Calculated properties

Q: What does DFT-r2SCAN give for zincblende BiGa?
A: The density is 7.22 g/cm³, the energy above competing phases is -25 meV/atom, the cohesive energy is 2.59 eV/atom and the states at Fermi level is 0.05 per eV per atom.

Task: estimate the DFT-r2SCAN result for Cr47MoC48 (P-62m, #189).
Answer: density 6.55 g/cm³, energy above competing phases 93 meV/atom, cohesive energy 5.49 eV/atom and states at Fermi level 0.29 per eV per atom

Task: estimate the DFT-r2SCAN result for Ti2CuSb3 (P-4m2).
Answer: density 7.34 g/cm³, energy above competing phases 70 meV/atom, cohesive energy 3.80 eV/atom and states at Fermi level 0.61 per eV per atom

Q: What does r²SCAN+rVV10 give for MnGeI4 (C2/m, #12)?
A: The density is 5.09 g/cm³, the energy above competing phases is 1 meV/atom and the cohesive energy is 2.78 eV/atom.

Task: estimate the DFT-r2SCAN result for Pt2Pd3 (I4/mmm, #139).
Answer: density 15.61 g/cm³, energy above competing phases 10 meV/atom, cohesive energy 4.74 eV/atom and states at Fermi level 1.47 per eV per atom

Q: What does revTPSS give for NiCo3Si8 (Pm-3m, #221)?
A: The density is 5.10 g/cm³ and the states at Fermi level is 0.27 per eV per atom.

Task: estimate the DFT-r2SCAN result for Al2AuAgO4 (P-6m2, #187).
Answer: density 7.93 g/cm³, energy above competing phases 11 meV/atom and cohesive energy 5.24 eV/atom

Q: What does r²SCAN+U give for FeCuBi2O6 (P2_1/c, #14)?
A: The density is 8.98 g/cm³ and the energy above competing phases is 51 meV/atom.